DFT results

compound  space group  case  theory  remark  result
ScAlB2N4  Pm  -  GGA-PBEsol  -  isotropic shear modulus μ (Hill approximation) 101.6 GPa; isotropic Young's modulus in the Voigt–Reuss–Hill (VRH) scheme 264.0 GPa; maximum phonon frequency at Γ (simulation cell) 1019 cm⁻¹
PtS₂  P3̄m1, #164  free-standing 2D crystal, 1 layer thick  HSE03  -  electron affinity 4.41 eV
BiSbSeTe₂  P2/m, #10  -  PET-OMat-S+D3(BJ) (machine-learned potential)  -  B_0 34 GPa
W2SSe3  P-3m1  P substituting for S, 25% P  PBE+D3(BJ)  -  unit-cell edge length a 3.251 angstrom; c-axis length 25.08 angstrom; average distance from the dopant site to its 3 nearest neighbors 2.412 angstrom; per-atom volume change ΔV/V_0 -0.239 %
CaFe2PAs  I4mm  (100) surface, 7.8 Å film  LDA  doubtful: it includes the strain energy of another functional's geometry  E_surf 2.01 J/m^2
(110) MoCoSi surface  F4̄3m, #216  3.9 Å slab  GGA-PBE  -  net magnetic moment μ 0.07 μB per atom
Zr2As3PS12  Pm  -  r²SCAN  -  average ε_∞ 6.083; direction-averaged n(0) 2.466
Ni₄AuCuSn₂  R3̄m, #166  cobalt replacing nickel (Co_Ni) (next to 3 Au, 1 Cu, 6 Ni and 4 Sn), 25% Co doping  r2SCAN+rVV10  -  DOS near E_F (about ±0.4 eV) 0.692 states/eV per atom
(001) tetragonal scheelite BiVO₄ surface  -  11.6 Å slab  GGA-PBEsol  -  IP 7.18 eV
WS₂O  P4/mmm, #123  -  SCAN  doubtful: it includes the strain energy of another functional's geometry  energy of mixing ΔE_mix (reference states: WO₃ and WS₃, both in space group Pm3̄m) -10.70 meV/atom
(112̄0) ZnGeN₂ surface  R3m, #160  8.1 Å slab  r2SCANh  -  electron affinity 4.83 eV
GeSb₂Se₂Te₂  -  neutral vacant tellurium site (Va_Te) (3-fold site) in a sheet, 28 atoms/cell  GGA-PBE  doubtful  electron affinity 4.17 eV
Pb2SnSe3  P-3m1  (11-20) surface, 6.4 Å film  r²SCAN  -  mean nearest-neighbor separation 2.879 angstrom; film thickness (nucleus to nucleus) 4.261 angstrom; min. internuclear distance 2.780 angstrom
Ti₄AlC₂Sb  P6̄m2, #187  gallium replacing aluminum (Ga_Al), 1 of 4 replaced  GGA-PBEsol  -  DOS near E_F (about ±0.4 eV) 0.501 states/eV per atom
(110) half-Heusler YAuSn surface  -  9.4 Å slab  GGA-PBEsol  -  E_surf 1.39 J/m^2
(100) CoNiCu surface  Imm2, #44  3.7 Å slab  GGA-PBEsol  -  E_surf 2.47 J/m^2
NiAl  R3̄m, #166  (0001) biaxial strain ε = +1.6% (a {111} plane of the underlying cubic structure)  rev-vdW-DF2  -  DOS near E_F (about ±0.4 eV) 0.502 states/eV per atom
(112̄0) ordered Cd₀.₅Hg₀.₅S₀.₅Te₀.₅ surface  R3m, #160  8.7 Å slab  GGA-PBEsol  -  IP 5.39 eV
GaAlO3  Cm  -  MACE-MPA-0 (machine-learned potential)  -  V/N 10.3 Å³ per atom
ordered TiGe₀.₅Si₀.₅O₄  C2, #5  -  GGA-PBEsol  -  calculated band-gap energy 4.09 eV
Pt4SSe7  Pm  -  rev-vdW-DF2  -  calculated band-gap energy 0.00 eV
ordered In₀.₇₅Ga₀.₂₅P₀.₁₂₅As₀.₈₇₅  Pm, #6  neutral antisite arsenic on the indium sublattice (As_In) (site 4 of 6), 32-atom host supercell, chemical potentials taken from the elemental phases  r2SCAN+D3(BJ)-ATM  doubtful: it includes the strain energy of another functional's geometry  defect formation enthalpy ΔH_f 2.17 eV
MgZn5O6  Cm  -  GGA-PBEsol  -  unit-cell edge length a 11.82 angstrom; lattice constant b 3.249 angstrom; c-axis length 7.652 angstrom
PdAsP  Cc, #9  -  WC  doubtful: it includes the strain energy of another functional's geometry  formation energy from the elements -0.36 eV per atom